First-principles data

Calculations on ZrO2 (P4/n) with r2SCAN (remark: has imaginary modes) yield a largest imaginary phonon frequency of -39 cm⁻¹, a maximum phonon frequency of 764 cm⁻¹ and a highest zone-center longitudinal optical phonon frequency of 764 cm⁻¹. Experiment gives ZrO2 (fluorite, Fm-3m) a zone-centre LO phonon of 680 cm⁻¹.
Calculations on CuP3O9 (Cc) with r2SCAN (remark: has imaginary modes) yield a largest imaginary phonon frequency of -36 cm⁻¹.
With r2SCAN+U, we obtain for tetragonal BFO (P4mm) (remark: has imaginary modes) a largest imaginary phonon frequency of -71 cm⁻¹, a maximum phonon frequency of 715 cm⁻¹ and a highest zone-center longitudinal optical phonon frequency of 699 cm⁻¹.
With r2SCAN, we obtain for monoclinic bismuth orthoniobate (C2/c) (remark: has imaginary modes) a largest imaginary phonon frequency of -173 cm⁻¹ and a maximum phonon frequency of 870 cm⁻¹.
With r2SCAN+rVV10, we obtain for monoclinic tellurium (C2/m) (remark: has imaginary modes) a largest imaginary phonon frequency of -97 cm⁻¹ and a maximum phonon frequency of 158 cm⁻¹.
Calculations on rhombohedral Zn2TiWO6 (R3) with r2SCAN+U (remark: has imaginary modes) yield a largest imaginary phonon frequency of -179 cm⁻¹, a maximum phonon frequency of 736 cm⁻¹ and a highest zone-center longitudinal optical phonon frequency of 736 cm⁻¹.
With r2SCAN+rVV10, we obtain for trigonal VMo2Se2S4 (P3m1) (remark: has imaginary modes) a largest imaginary phonon frequency of -12 cm⁻¹.
Calculations on monoclinic CaCrOTe2 (C2/m) with r2SCAN (remark: has imaginary modes) yield a largest imaginary phonon frequency of -20 cm⁻¹ and a maximum phonon frequency of 548 cm⁻¹.
With r2SCAN+rVV10, we obtain for orthorhombic SiOF2 (Pbcm) (remark: has imaginary modes) a largest imaginary phonon frequency of -25 cm⁻¹, a maximum phonon frequency of 1291 cm⁻¹ and a highest zone-center longitudinal optical phonon frequency of 1291 cm⁻¹.
With r2SCAN, we obtain for tetragonal NbVO5 (P4/nmm) (remark: has imaginary modes) a largest imaginary phonon frequency of -45 cm⁻¹, a maximum phonon frequency of 1037 cm⁻¹ and a highest zone-center longitudinal optical phonon frequency of 1033 cm⁻¹.
Calculations on tetragonal Bi2ScO4Cl (P4/mmm) with r2SCAN (remark: has imaginary modes) yield a largest imaginary phonon frequency of -121 cm⁻¹, a maximum phonon frequency of 628 cm⁻¹ and a highest zone-center longitudinal optical phonon frequency of 593 cm⁻¹.
Calculations on rhombohedral Rb3H6TeO6Cl3 (R-3c) with r2SCAN (remark: has imaginary modes) yield a largest imaginary phonon frequency of -15 cm⁻¹, a maximum phonon frequency of 3443 cm⁻¹ and a highest zone-center longitudinal optical phonon frequency of 3441 cm⁻¹.